DFT results

compound & case & functional & remark & result \\
\hline
α-cristobalite SiO2(101) with 4.9 single silanols per nm² & C atom (in C12H15HfO; bonded to 3 H and C; one of 2 alike) of the adsorbed product of the step O-Hf(MeCp)2(OMe)* + H2O → O-Hf(MeCp)2(OH)* + MeOH (earlier: Hf(MeCp)2Me(OMe) binds at O-H and loses Me as CH4), coverage 0.61 per nm² & PBEsol ΔSCF on r2SCAN+rVV10 geometries & not checked against measurements; the product may have lower forms & core-level C 1s binding-energy shift (relative to C bonded to 3 H and C in gaseous Hf(MeCp)2Me(OMe)) 0.14 eV \\
bare monoclinic HfO2(-111) & C atom (in C12H10Co2O6; bonded to O, C and 2 Co) of reacted dicobalt hexacarbonyl tert-butylacetylene (rearranged), coverage 0.76 per nm² & r2SCAN ΔSCF on r2SCAN+rVV10 geometries & not checked against measurements; other products may be lower; less sure, as electrons probably drifted into a level that the hole pulls down & core-level C 1s binding-energy shift (relative to C bonded to O and Co in gaseous CCTBA, a mean over 6 such atoms) -1.38 eV; final-state (screening) part of the C 1s shift (relative to C bonded to O and Co in gaseous CCTBA, a mean over 6 such atoms) -1.73 eV \\